[DFT (r2SCAN)] K2Hf3OF12 (space group R-3m): average QTAIM atomic volume of K = 19.6 Å^3, average QTAIM atomic volume of Hf = 9.2 Å^3, average QTAIM atomic volume of O = 12.6 Å^3, average QTAIM atomic volume of F = 13.5 Å^3